Computed values

Crystal & Space group & Method & States at Fermi level [per eV per atom] \\
\hline
SrTi$_2$H$_6$ & P-1 & r2SCAN & 0.19 \\
HfGe4Bi5 & Pm & r2SCAN+rVV10 & 0.23 \\
Al$_5$N$_4$ & P3m1 & r2SCAN & 0.04 \\
Mg2Nb3W5 & P4/nmm & r2SCAN & 0.44 \\
Fe$_3$Sn$_7$ & Im-3m & r2SCAN & 0.624 \\
Mn3Fe & Immm & r2SCAN & 0.75 \\
Ga$_5$Ge$_2$Bi & R-3m & r2SCAN & 0.08 \\
Ni$_7$Fe$_{10}$O$_{24}$ & C2/m & r2SCAN & 0.237 \\